## cubic CaF2, La_Ca center
HSE06 results
transition level above valence band (+1/0): 8.61 eV
transition level below conduction band (+1/0): 0.84 eV

## Pr(HPO3)(H2PO2)·2H2O(010) surface in P212121, terminated by HO over H, from the bulk band edges
r²SCAN+rVV10 results
remark: 4f levels left out
ionization potential: 7.33 eV

## baddeleyite (ZrO2), C_O–Sr_Zr complex
HSE06 results
net spin moment (charge +2): 0 μB
net spin moment (charge 0): 0 μB
net spin moment (charge -1): 1 μB
net spin moment (charge -2): 0 μB
net spin moment (charge -4): 0 μB

## C6H10Cu2N20(010) surface in P21/c, terminated by H over NH2
r²SCAN+rVV10 results
surface energy: 0.16 J/m²

## Y6SeO12 in R-3, V_O center, 18f (0.04, 0.18, 0.89), at equilibrium with the competing phases the host would decompose into
r²SCAN with HSE06 band edges results
remark: further charges may be stable
formation energy with Fermi level in mid gap: 1.93 eV

## SiC, interstitial N diffusion, 3C, q=+1, unpaired electrons: 2
RPA+ on r²SCAN's orbitals results
remark: If the spin changes on the way, to 0 unpaired electrons, the barrier in r2SCAN could be as low as 1.42 eV; If the spin changes on the way, to 0 unpaired electrons, the barrier in HSE06 could be as low as 1.19 eV; this method missed its lab check
migration barrier (in all three dimensions): 2.68 eV

## Fe2MgCu3O8 in R-3m, neutral V_Cu center, Cu-rich conditions
r²SCAN+U results
defect formation energy: 2.57 eV

## C8H14ClGaN6S2 in P-1, V_H center, 2i Wyckoff site with reduced coordinates (0.22, 0.23, 0.76)
r²SCAN+rVV10 with HSE06 band edges results
unpaired electrons (charge +1): 0.00
unpaired electrons (charge 0): 1
unpaired electrons (charge -1): 0.00